Computed values

## amorphous (HfO₂)₀.₈₅₇(Ta₂O₅)₀.₁₄₃
r²SCAN+rVV10 results
remark: a learned potential made the glass
gravimetric density: 9.245 g cm⁻³
elastic modulus (E): 137 GPa
mean cation coordination number: 6.38
bond length (mean): 2.081 Å
formation energy per atom: -3.54 eV/atom